We ran GGA-PBE on ordered Ba0.5Sr0.5TiO3 (Fm-3m) and found that its electron effective mass m* is 0.60 m0.
We ran LDA on SnZnO2 (P4mm) (remark: doubtful) and found that its electron effective mass m* is 0.33 m0.
We ran WC on Al2YLuO6 (P4/mmm) (under an applied pressure of 16 GPa) and found that its electron effective mass m* is 0.43 m0.
We ran GFN1-xTB (tight binding) on HfSi3C4 (P3m1) (under an applied pressure of 15 GPa) and found that its electron effective mass m* is 3.26 m0.
When SiGe3O8 (C2) (-1% uniaxial strain along [010]) is calculated with r²SCAN, the electron effective mass m* is 0.49 m0.
We ran rVV10 on ordered W0.5Mo0.5O3 (Pm) (ε_biax = +3% in the (001) plane) (remark: doubtful) and found that its electron effective mass m* is 1.29 m0.
When ordered Ge2.5Si0.5N4 (I-4) is calculated with vdW-DF-cx, the electron effective mass m* is 0.24 m0.
We ran LDA on WMo3S4Se4 (Cm) (remark: doubtful) and found that its electron effective mass m* is 0.54 m0.